First-principles data

crystal & symmetry & case & method & remark & result \\
\hline
ordered Cs$_2$Te$_{0.5}$Se$_{0.5}$ & P4/mmm & - & vdW-DF-cx & - & formation enthalpy -1.30 eV per atom \\
CuHf3N4 & Pm-3m & - & BEEF-vdW & - & atomic volume 11.4 A^3/atom \\
chalcopyrite MgGeSb$_2$ & - & - & SevenNet-l3i5 (machine-learned potential) & - & atomic volume 32.9 A^3/atom \\
Ca2ScO3Cl & P4/nmm & - & MACE-MPA-0 (machine-learned potential) & - & atomic volume 15.8 A^3/atom \\
Sc2Mn3Fe & R-3m & - & PBEsol & without LO-TO splitting & ω$_{max}$(Γ) 334 cm-1 \\
Ga$_6$N$_5$P & P31m & - & r²SCAN0 & - & calculated direct band gap 3.450 eV \\
Na2HgSnS4 & I-4 & - & LDA & doubtful: it includes the strain energy of another functional's geometry & formation enthalpy -0.74 eV per atom \\
zirconium orthogermanate (ZrGeO$_4$) & Cmmm & - & PBEsol & - & CBM effective mass 0.37 m_e \\
YRbSTe & R3m & - & EV93 & - & CBM effective mass 0.60 m_e \\
Be3CdSe2Te2 & R3m & - & HSE06 & - & calculated direct band gap 2.482 eV; direction-averaged hole mass m$_h$ (harmonic mean) 0.364 m_e \\
W$_5$Ta$_3$ & P4/mmm & - & PBEsol & - & electronic density of states near the Fermi level (within about 0.2 eV) 0.441 states/eV per atom \\
Ru$_3$Nb & I4/mmm & - & r2SCAN & - & ab-plane electron-phonon resistivity at 300 K 18.45 uOhm cm; phonon contribution to the c-axis resistivity at 300 K 16.14 uOhm cm; λ 0.813; electronic mean free path ℓ at 300 K 3.719 nm \\
GaAlS2Se & Cm & - & HSE06 & - & calculated E$_{gap}$ 2.95 eV \\
CdPb$_3$Se$_2$Te$_2$ & R$\bar{3}$m & - & PET-OMAD-S (machine-learned potential) & - & stiffness matrix element C44 34.67 GPa; isotropic Poisson ratio (VRH) 0.288; polycrystalline longitudinal sound velocity 3.155 km s⁻¹; polycrystalline transverse sound velocity 1.722 km s⁻¹; Debye temperature from elastic constants 185.9 K \\
BiSb₃SSeTe₄ & Cm, no. 8 & - & mTASK & - & direction-averaged hole mass m$_h$ (harmonic mean) 0.227 m_e \\
IrLaCa$_2$Sr & P4/mmm & - & PET-OMat-S (machine-learned potential) & - & stiffness matrix element C44 15.87 GPa; isotropic Poisson ratio (VRH) 0.265; polycrystalline longitudinal sound velocity 3.621 km s⁻¹; polycrystalline transverse sound velocity 2.049 km s⁻¹; Debye temperature from elastic constants 203.2 K \\
NaLi2BrI2 & I4/mmm & - & r²SCAN+D3(BJ) & without LO-TO splitting & ω$_{max}$(Γ) 189 cm-1 \\
Al$_2$AuZr$_2$ & P4/mbm & - & PET-OMat-S (machine-learned potential) & - & formation enthalpy -0.59 eV per atom \\
chalcopyrite-type CuPN$_2$ & - & +2.4% axial strain in the [001] direction & PET-OMat-S (machine-learned potential) & - & κ$_l$,avg (300 K) 11.09 W m-1 K-1; phonon thermal conductivity perpendicular to the c-axis at 300 K 9.399 W m-1 K-1; c-axis component of the lattice thermal conductivity tensor at 300 K 14.47 W m-1 K-1; average lattice thermal conductivity of the isotopically pure crystal at 300 K 11.13 W m-1 K-1 \\
CsAgI2 & P4/nmm & - & PBEsol & doubtful: two programs disagree under PBEsol & CBM effective mass 0.39 m_e \\
K4Au4SeS3 & Pm & - & HSE06 & doubtful: it includes the strain energy of another functional's geometry & mixing enthalpy with respect to Pnma KAuS and Pnma KAuSe 0.132 meV per atom \\
Mg$_5$CaSe$_6$ & C2/m & biaxially strained by -1% in the (100) plane & PBEsol & - & E$_{strain}$ 1.693 meV per atom; direction-averaged in-plane stress σ$_{ip}$ (positive for tension) -1.305 GPa \\
CaHOF & R3m & +1.6% biaxial strain parallel to (0001), zero out-of-plane strain & optB88-vdW & - & E$_{strain}$ 3.129 meV per atom; direction-averaged in-plane stress σ$_{ip}$ (positive for tension) 2.165 GPa \\
BiAsTe3 & Cm & - & r²SCAN+rVV10 & - & direction-averaged hole mass m$_h$ (harmonic mean) 0.284 m_e \\
ordered Mg$_{0.5}$Zn$_{0.5}$O & P$\bar{6}$m2 & - & RPA@r²SCAN & - & formation enthalpy -2.34 eV per atom \\
SrB$_2$Se$_4$ & Cccm & fixed SrB$_2$S$_4$ cell & revPBE0 & - & calculated E$_{gap}$ 3.04 eV \\
YZr4O9 & P1 & at 7.5 GPa & PBEsol & - & frequency of the lowest Γ-point optical mode (negative values denote imaginary frequencies) 114.9 cm-1 \\
Mn3Fe5 & R32 & - & r2SCAN & doubtful: two programs disagree under PBEsol & mixing energy relative to Mn and Fe in the Pm$\bar{3}$n structure 2.801 meV per atom \\
Cu$_2$ZnMg$_2$O$_5$ & Imm2 & fixed Mg$_2$ZnCd$_2$O$_5$ cell & PBEsol & - & electronic density of states near the Fermi level (within about 0.2 eV) 0.584 states/eV per atom; spin polarization around the Fermi energy -88.18 %; max. atomic spin moment m$_s$ 0.582 Bohr magnetons \\
YAsO$_3$ & R3m & - & LAK & doubtful & direction-averaged hole mass m$_h$ (harmonic mean) 2.915 m_e \\
CdMgH$_2$O$_2$F$_2$ & Pm & - & PBEsol & doubtful & direction-averaged hole mass m$_h$ (harmonic mean) 1.864 m_e \\
Co$_2$LaSiGe & I4mm & - & HSE12s+SOC & - & electronic density of states near the Fermi level (within about 0.4 eV) 0.256 states/eV per atom; mixing enthalpy with respect to I4/mmm LaCo$_2$Ge$_2$ and I4/mmm LaCo$_2$Si$_2$ 0.173 meV per atom \\